First-principles data

We ran r2SCAN on BLiMgN2 (I-4m2, #119) and found that its relative permittivity εr (electronic contribution, averaged over directions) is 2.997, its directionally averaged long-wavelength refractive index is 1.731 and its ne − no is 0.225.

When F6SrTe (C2/m, #12) is calculated with r2SCAN, the relative permittivity εr (electronic contribution, averaged over directions) is 2.053 and the directionally averaged long-wavelength refractive index is 1.433.

We ran PBEsol on K4PbSe2SnTe2 (Pm, #6) (remark: doubtful) and found that its relative permittivity εr (electronic contribution, averaged over directions) is 6.052 and its directionally averaged long-wavelength refractive index is 2.460.

When K2ScSbTeS3 (Pm) is calculated with PBEsol, the relative permittivity εr (electronic contribution, averaged over directions) is 8.101 and the directionally averaged long-wavelength refractive index is 2.846.

We ran r²SCAN+D3(BJ) on O3PdSr (P6322, #182) and found that its relative permittivity εr (electronic contribution, averaged over directions) is 4.834 and its directionally averaged long-wavelength refractive index is 2.199.

We ran LDA on Na2SiTeO6 (R3) and found that its relative permittivity εr (electronic contribution, averaged over directions) is 3.163, its directionally averaged long-wavelength refractive index is 1.779 and its ne − no is -0.211.

When Br2Cl2I4KRb3 (P1, #1) is calculated with r2SCAN, the relative permittivity εr (electronic contribution, averaged over directions) is 3.162 and the directionally averaged long-wavelength refractive index is 1.778.

When OSrTeZn (P63mc, #186) (+1.5% biaxial strain parallel to (10-10), zero out-of-plane strain) is calculated with r²SCAN+D3(BJ)-ATM, the relative permittivity εr (electronic contribution, averaged over directions) is 5.412 and the directionally averaged long-wavelength refractive index is 2.326.

We ran r2SCAN on CsKScBiTe4 (P2/m) and found that its relative permittivity εr (electronic contribution, averaged over directions) is 8.422 and its directionally averaged long-wavelength refractive index is 2.902.

We ran PBEsol on CdNaO2Rb (C2/m, #12) (remark: doubtful) and found that its relative permittivity εr (electronic contribution, averaged over directions) is 4.080 and its directionally averaged long-wavelength refractive index is 2.020.

When KS3Tl (Cmc21, #36) (+2.25% shear, axes [001] and [010]) is calculated with r2SCAN (remark: doubtful), the relative permittivity εr (electronic contribution, averaged over directions) is 5.896 and the directionally averaged long-wavelength refractive index is 2.428.

When MgO6Sr2Te (C2/m, #12) is calculated with PBEsol, the relative permittivity εr (electronic contribution, averaged over directions) is 3.796 and the directionally averaged long-wavelength refractive index is 1.948.

We ran r2SCAN on YNbS4 (I41/a) (remark: doubtful) and found that its relative permittivity εr (electronic contribution, averaged over directions) is 8.457 and its directionally averaged long-wavelength refractive index is 2.908.

When bixbyite indium sesquioxide (Ia-3, #206) ((111) in-plane biaxial strain of +3%) is calculated with PBEsol (remark: doubtful), the relative permittivity εr (electronic contribution, averaged over directions) is 5.104 and the directionally averaged long-wavelength refractive index is 2.259. In the lab, unstrained In2O3 (Ia-3) shows an electronic permittivity of 3.95 and a refractive index of 1.95 (at 1250 nm).

When CsInNbTe4Tl (I222, #23) is calculated with PBEsol (remark: doubtful), the relative permittivity εr (electronic contribution, averaged over directions) is 9.644 and the directionally averaged long-wavelength refractive index is 3.106.

When Ca4Li2NPSe2 (I4/mmm, #139) is calculated with r2SCAN, the relative permittivity εr (electronic contribution, averaged over directions) is 6.001 and the directionally averaged long-wavelength refractive index is 2.450.

When AgZn2AlSO3 (Cm) is calculated with r²SCAN+D4, the relative permittivity εr (electronic contribution, averaged over directions) is 4.758 and the directionally averaged long-wavelength refractive index is 2.181.

We ran PBEsol on Mg4HgZnO6 (P-3m1) (remark: doubtful) and found that its relative permittivity εr (electronic contribution, averaged over directions) is 4.631 and its directionally averaged long-wavelength refractive index is 2.152.

We ran r2SCAN on AlBeInSe2Te2 (C2, #5) (remark: doubtful) and found that its relative permittivity εr (electronic contribution, averaged over directions) is 7.007 and its directionally averaged long-wavelength refractive index is 2.647.

When BGa3P4 (R3m, #160) is calculated with r²SCAN+D3(BJ)-ATM (remark: doubtful), the relative permittivity εr (electronic contribution, averaged over directions) is 9.577 and the directionally averaged long-wavelength refractive index is 3.095.

When KNaAu2Te2 (Amm2) is calculated with LDA, the relative permittivity εr (electronic contribution, averaged over directions) is 6.133 and the directionally averaged long-wavelength refractive index is 2.477.

We ran r2SCAN on AlAs3PSb3 (R3m, #160) (remark: doubtful: it relaxed to a cell whose proportions differ from the given one's by over 8%) and found that its relative permittivity εr (electronic contribution, averaged over directions) is 10.48 and its directionally averaged long-wavelength refractive index is 3.237.

We ran r2SCAN on wurtzite-kesterite Ag2S4SiZn and found that its relative permittivity εr (electronic contribution, averaged over directions) is 5.807 and its directionally averaged long-wavelength refractive index is 2.410.

We ran PBEsol on Ca2Hf3O8 (C2/m, #12) and found that its relative permittivity εr (electronic contribution, averaged over directions) is 3.903 and its directionally averaged long-wavelength refractive index is 1.976.